Computed values

Formula, Case, Functional, Remark, Shortest bond from adsorbate Hf to surface Rh [Å], Shortest bond from adsorbate C to surface Rh [Å], Largest change in Hf-C bond length on adsorption [Å], Largest change in C-C bond length on adsorption [Å], Largest change in Hf-N bond length on adsorption [Å]
HfCp(NMe2)3 adsorbed on bare Rh (111), "coverage 1.01 × 10¹⁴ cm⁻², molecular state", r2SCAN+rVV10, "partly dissociated, with a bond stretched by over 18%", 2.62, 2.05, 2.435, 0.098, 0.093